{"compound": "Cs3AuO", "space_group": "P63/mmc", "method": "r2SCAN + SOC", "bandgap (r2SCAN, SOC included) [eV]": 1.62}
{"compound": "monoclinic RbSe5Tl", "space_group": "Cm", "method": "r2SCAN + SOC", "bandgap (r2SCAN, SOC included) [eV]": 0.74}
{"compound": "trigonal As2KO8Pa", "space_group": "P-3m1", "method": "r2SCAN + SOC", "bandgap (r2SCAN, SOC included) [eV]": 2.80}
{"compound": "monoclinic C18H14BrNO", "space_group": "P21", "method": "r2SCAN + SOC", "bandgap (r2SCAN, SOC included) [eV]": 1.90}
{"compound": "orthorhombic Bi3O7Ta", "space_group": "C2221", "method": "r2SCAN + SOC", "bandgap (r2SCAN, SOC included) [eV]": 2.35}
{"compound": "monoclinic Ga2SSeTe", "space_group": "Cc", "method": "r2SCAN + SOC", "bandgap (r2SCAN, SOC included) [eV]": 1.75}
{"compound": "orthorhombic AsLiSr", "space_group": "Pnma", "method": "r2SCAN + SOC", "bandgap (r2SCAN, SOC included) [eV]": 1.44}
{"compound": "trigonal Mo2O8RbY", "space_group": "P-3m1", "method": "r2SCAN + SOC", "bandgap (r2SCAN, SOC included) [eV]": 4.46}
{"compound": "monoclinic C15H10N2O2S", "space_group": "Cc", "method": "r2SCAN + SOC", "bandgap (r2SCAN, SOC included) [eV]": 3.02}
{"compound": "ZrTe2S6", "space_group": "C2/m", "method": "r2SCAN + SOC", "bandgap (r2SCAN, SOC included) [eV]": 1.06}
{"compound": "orthorhombic AgSeSrTe2Y", "space_group": "Cmcm", "method": "r2SCAN + SOC", "bandgap (r2SCAN, SOC included) [eV]": 1.06}
{"compound": "monoclinic CaGeMg3N4", "space_group": "Cm", "method": "r2SCAN + SOC", "bandgap (r2SCAN, SOC included) [eV]": 1.61}
{"compound": "monoclinic GaLi3O6Rh2", "space_group": "C2/m", "method": "r2SCAN + SOC", "bandgap (r2SCAN, SOC included) [eV]": 2.21}
{"compound": "triclinic C12H14N2O2S2", "space_group": "P-1", "method": "r2SCAN + SOC", "bandgap (r2SCAN, SOC included) [eV]": 2.96}
{"compound": "monoclinic CeN6Sr3Th2", "space_group": "C2/m", "method": "r2SCAN + SOC", "bandgap (r2SCAN, SOC included) [eV]": 1.09}
{"compound": "monoclinic F8Lu2Ra", "space_group": "C2/m", "method": "r2SCAN + SOC", "bandgap (r2SCAN, SOC included) [eV]": 6.98}
{"compound": "RbNH2SO3", "space_group": "Pbca", "method": "r2SCAN + SOC", "bandgap (r2SCAN, SOC included) [eV]": 6.08}
{"compound": "orthorhombic C5H5NO4S", "space_group": "P212121", "method": "r2SCAN + SOC", "bandgap (r2SCAN, SOC included) [eV]": 4.20}
{"compound": "Sr7SnN6", "space_group": "Pbcn", "method": "r2SCAN + SOC", "bandgap (r2SCAN, SOC included) [eV]": 1.45}
{"compound": "spinel MgS4Y2", "space_group": "Fd-3m", "measured": "MgS4Y2 (monoclinic): band gap 2.38 eV", "method": "r2SCAN + SOC", "bandgap (r2SCAN, SOC included) [eV]": 2.24}
{"compound": "tetragonal AgF10PXe2", "space_group": "I4/mcm", "method": "r2SCAN + SOC", "bandgap (r2SCAN, SOC included) [eV]": 1.67}
{"compound": "trigonal BaMgMo2O8", "space_group": "P-3m1", "method": "r2SCAN + SOC", "bandgap (r2SCAN, SOC included) [eV]": 4.62}
{"compound": "orthorhombic K3N2O5Rb", "space_group": "Immm", "method": "r2SCAN + SOC", "bandgap (r2SCAN, SOC included) [eV]": 0.09}
{"compound": "tetragonal ordered NaI0.8Br0.2", "space_group": "I4/mmm", "method": "r2SCAN + SOC", "bandgap (r2SCAN, SOC included) [eV]": 4.17}